Simulation summary

[DFT (PBEsol)] BaY2Ag3 (space group P4/mmm): lowest zone-center optical phonon frequency (negative if imaginary) = 48.56 cm⁻¹
[r2SCAN+D3(BJ)-ATM] In2Ga2BAs5 (space group Cm), neutral In-on-As antisite (site 1 of 5), 50-atom cell: total spin moment per cell = 0.000 μ_B, maximum local spin moment = 0.000 μ_B
[DFT (PBEsol)] RuCoSi₂ (space group P2₁), (001) surface plane, 9.2 Å thin film: density of states within about 0.2 eV of the Fermi energy = 0.475 states/eV per atom, maximum local spin moment = 0.000 μ_B
[DFT (r2SCAN)] Sn3Ge5Si4 (space group Cm), neutral Ge vacancy (site 3 of 5), 36-atom cell: mean outward displacement of first-shell atoms from the defect site = -0.492 Å, maximum atomic displacement in the host lattice = 2.075 Å
[DFT (PBEsol)] CsSbF4 (space group C2), (100) surface, 11.3 Å film: surface formation energy = 0.1 J m-2
[r2SCAN+SOC] La₆PtSe₅ (space group C2/m), (010) surface plane, 19.1 Å thin film: E_vac − EF = 2.5 eV
[AM05] MgHgI₂ (space group R3̄m): CBM effective mass = 0.56 mₑ
[DFT-LDA] Fe₅Al₈ (space group I4̄3m), Mo-on-Al substitution (12-fold site), 1/16 substitution (remark: doubtful): total spin moment per cell = 13.32 μ_B
[DFT (r2SCAN)] BaSr2Sc2O6 (space group I4/mmm), neutral Sc-on-Sr antisite, 33-atom cell, from the pure elements: energy of formation = 0.8 eV
[v2-sregTM] TiAuIn2 (space group P4/mmm): density of states within about 0.4 eV of the Fermi energy = 0.551 states/eV per atom
[DFT (PBEsol)] BaLaAuTe3 (space group P21/m), neutral Ba-on-La antisite, 24-atom cell: mean outward displacement of first-shell atoms from the defect site = 0.118 Å, maximum atomic displacement in the host lattice = 0.305 Å
[DFT (PBEsol)] IrAsTe (space group P2₁/c), (001) surface plane, 9.3 Å thin film: electron affinity (EA) = 4.6 eV